crystal, space group, functional, result
NaGaTe2, I4/mcm, r2SCAN+rVV10, theoretical least direct gap 0.63 eV
RbAu2Zn3, P6/mmm, r²SCAN, density 8.77 g/cm³; energy above competing phases 73 meV/atom; cohesive energy 2.19 eV/atom; states at Fermi level 0.21 per eV per atom
Zr2Ge2SbTe, P4mm, r²SCAN, resistivity at 300 K of a square wire 8 nm wide in r2SCAN 52.8 μΩ cm
Sc2ReC2N, P63/mmc, r²SCAN, formation energy -1.02 eV/atom
NaPtZn, P4/nmm, r²SCAN, formation energy -0.31 eV/atom
K2AuC6, P-3m1, r2SCAN+rVV10, formation energy -0.08 eV/atom
Bi2SeS2, P3m1, HSE, theoretical least direct gap 1.35 eV
Sc(SCN)S, P21/m, r2SCAN+rVV10, volume 19.9 Å³/atom
KBaP, F-43m, DD-r2SCANH with spin-orbit coupling, excess of the least direct gap over the band gap by DD-r2SCANH 0.13 eV
LuOAt, P21/c, r2SCAN+D4, density 8.92 g/cm³
TaAlB4, P6/mmm, r²SCAN, root-mean-square Fermi velocity 8.52 10⁵ m/s
Hg3GaOF7, P3m1, an optimally tuned hybrid with spin-orbit coupling, theoretical band gap 3.40 eV
RuPd3Al4, Im-3m, r²SCAN, volume 13.9 Å³/atom
Ca3Pd7B2, R-3m, r²SCAN, formation energy -0.66 eV/atom
Rh3SnH, Pm-3m, isotropic Eliashberg theory in PBEsol, superconducting temperature by isotropic Eliashberg theory 0.1 K
Cs2HfTe3, Cmcm, r2SCAN+rVV10, formation energy -1.23 eV/atom